Calculated properties

Compound  Space group  Theory  Result
Mg2FeAsO6  R3  r2SCAN+U  Fe 3d electron count per atom (filled states) 5.7; occupied Fe 3d band center relative to the valence band maximum -5.53 eV; As 4s electron count per atom (filled states) 0.6; occupied As 4s band center relative to the valence band maximum -9.41 eV; As 4p electron count per atom (filled states) 1.1; occupied As 4p band center relative to the valence band maximum -5.40 eV
Ta$_2$Mn$_3$Si  No. 194  r²SCAN  Ta 5d electron count per atom (filled states) 4.1; centroid of the occupied Ta 5d PDOS (E$_F$ = 0) -2.41 eV; Mn 3d electron count per atom (filled states) 5.9; centroid of the occupied Mn 3d PDOS (E$_F$ = 0) -2.01 eV; Si 3p electron count per atom (filled states) 3.1; centroid of the occupied Si 3p PDOS (E$_F$ = 0) -4.14 eV
tetragonal BaSnF4  -  r2SCAN+rVV10  Ba 5p electron count per atom (filled states) 5.9; occupied Ba 5p band center relative to the valence band maximum -10.38 eV; Sn 5s electron count per atom (filled states) 1.6; occupied Sn 5s band center relative to the valence band maximum -3.15 eV; Sn 5p electron count per atom (filled states) 1.0; occupied Sn 5p band center relative to the valence band maximum -3.24 eV
SrMnRuGe$_2$  No. 119  r²SCAN  Ge 4p electron count per atom (filled states) 3.2; centroid of the occupied Ge 4p PDOS (E$_F$ = 0) -2.87 eV
La$_2$Co$_3$NiAs$_4$  No. 115  r²SCAN  La 5d electron count per atom (filled states) 2.3; La 4f electron count per atom (filled states) 0.2; centroid of the occupied La 4f PDOS (E$_F$ = 0) -1.80 eV; Co 3d electron count per atom (filled states) 7.9; centroid of the occupied Co 3d PDOS (E$_F$ = 0) -1.75 eV; Ni 3d electron count per atom (filled states) 8.9
Ca6In5Ge  Cmmm  r²SCAN  Ge 4p electron count per atom (filled states) 3.8; centroid of the occupied Ge 4p PDOS (E$_F$ = 0) -1.69 eV
La$_3$N$_2$I$_3$  No. 63  r2SCAN+rVV10  I 5p electron count per atom (filled states) 5.2; occupied I 5p band center relative to the valence band maximum -2.65 eV
Ra3TiS5  I4/mcm  r2SCAN+rVV10  Ti 3d electron count per atom (filled states) 2.7; S 3p electron count per atom (filled states) 5.1; occupied S 3p band center relative to the valence band maximum -1.91 eV
C$_{10}$H$_9$IO$_2$S  No. 2  r2SCAN+rVV10  C 2p electron count per atom (filled states) 2.8; occupied C 2p band center relative to the valence band maximum -4.99 eV; H 1s electron count per atom (filled states) 0.7; occupied H 1s band center relative to the valence band maximum -5.66 eV; O 2p electron count per atom (filled states) 4.5; occupied O 2p band center relative to the valence band maximum -4.05 eV
LaGaF  No. 166  r²SCAN  La 5d electron count per atom (filled states) 1.6; occupied La 5d band center relative to the valence band maximum -2.81 eV; La 4f electron count per atom (filled states) 0.2; occupied La 4f band center relative to the valence band maximum -2.20 eV; Ga 4s electron count per atom (filled states) 1.0; occupied Ga 4s band center relative to the valence band maximum -6.27 eV
Pd$_6$Ag$_2$BP  No. 148  r²SCAN  P 3p electron count per atom (filled states) 3.6; centroid of the occupied P 3p PDOS (E$_F$ = 0) -5.00 eV
UTeCl$_9$  No. 2  r2SCAN+rVV10  Cl 3p electron count per atom (filled states) 5.2; occupied Cl 3p band center relative to the valence band maximum -2.39 eV
Hg$_3$Ga$_4$I$_4$  No. 12  r2SCAN+rVV10  Hg 5d electron count per atom (filled states) 10; centroid of the occupied Hg 5d PDOS (E$_F$ = 0) -6.91 eV; Ga 4s electron count per atom (filled states) 1.9; centroid of the occupied Ga 4s PDOS (E$_F$ = 0) -4.74 eV; Ga 4p electron count per atom (filled states) 1.3; I 5p electron count per atom (filled states) 5.1
PbZr2O2  I4/mmm  r²SCAN  O 2p electron count per atom (filled states) 4.9; centroid of the occupied O 2p PDOS (E$_F$ = 0) -6.59 eV
SrGeS$_2$  No. 6  r²SCAN  Ge 4s electron count per atom (filled states) 1.7; occupied Ge 4s band center relative to the valence band maximum -7.14 eV; Ge 4p electron count per atom (filled states) 2.1; S 3p electron count per atom (filled states) 4.9; occupied S 3p band center relative to the valence band maximum -2.65 eV
NdCrS$_3$  No. 62  r²SCAN  Nd 5d electron count per atom (filled states) 1.8; Cr 3d electron count per atom (filled states) 4.7; occupied Cr 3d band center relative to the valence band maximum -2.53 eV; S 3p electron count per atom (filled states) 4.7; occupied S 3p band center relative to the valence band maximum -3.20 eV
CuZr$_4$Te$_8$  No. 216  r2SCAN+rVV10  Te 5p electron count per atom (filled states) 4.5; centroid of the occupied Te 5p PDOS (E$_F$ = 0) -3.12 eV
Yb2O2S  P-3m1  r²SCAN  Yb 5d electron count per atom (filled states) 1.5; occupied Yb 5d band center relative to the valence band maximum -3.62 eV; Yb 4f electron count per atom (filled states) 13.1; occupied Yb 4f band center relative to the valence band maximum -2.04 eV; O 2p electron count per atom (filled states) 4.9; occupied O 2p band center relative to the valence band maximum -3.00 eV
RbAuNpSe$_3$  No. 63  r2SCAN+rVV10  Rb 4p electron count per atom (filled states) 6.0; occupied Rb 4p band center relative to the valence band maximum -10.77 eV; Au 5d electron count per atom (filled states) 9.6; occupied Au 5d band center relative to the valence band maximum -3.73 eV; Np 6d electron count per atom (filled states) 2.4; Np 5f electron count per atom (filled states) 4.0
LaYAl$_2$  No. 38  r²SCAN  Al 3p electron count per atom (filled states) 2.4; centroid of the occupied Al 3p PDOS (E$_F$ = 0) -1.59 eV
Mn$_3$O$_2$F$_4$  No. 31  r2SCAN+U  Mn 3d electron count per atom (filled states) 4.9; occupied Mn 3d band center relative to the valence band maximum -3.61 eV; O 2p electron count per atom (filled states) 5.1; occupied O 2p band center relative to the valence band maximum -3.60 eV; F 2p electron count per atom (filled states) 5.7; occupied F 2p band center relative to the valence band maximum -5.36 eV
IrTaO$_4$  No. 109  r²SCAN  Ir 5d electron count per atom (filled states) 7.0; occupied Ir 5d band center relative to the valence band maximum -3.15 eV; Ta 5d electron count per atom (filled states) 2.4; occupied Ta 5d band center relative to the valence band maximum -6.09 eV; O 2p electron count per atom (filled states) 4.9; occupied O 2p band center relative to the valence band maximum -5.49 eV
Ba$_3$Ni$_4$Ga$_4$  No. 217  r²SCAN  Ga 4p electron count per atom (filled states) 2.6; centroid of the occupied Ga 4p PDOS (E$_F$ = 0) -2.09 eV
SrYCu10  Pmmm  r²SCAN  Y 4d electron count per atom (filled states) 2.2; centroid of the occupied Y 4d PDOS (E$_F$ = 0) -2.82 eV; Cu 3d electron count per atom (filled states) 9.8; centroid of the occupied Cu 3d PDOS (E$_F$ = 0) -3.15 eV